{"formula": "GaAl7N8", "sg": "Cm, monoclinic", "case": "O_N defect, 4b site (0.15, 0.25, 0.17), under growth conditions most favorable to the defect", "xc": "r2SCAN with HSE06 band edges", "formation energy with Fermi level at valence band top (charge +1) [eV]": -2.11, "formation energy with Fermi level at valence band top (charge -1) [eV]": 7.10, "formation energy with Fermi level at valence band top (charge -2) [eV]": 13.04}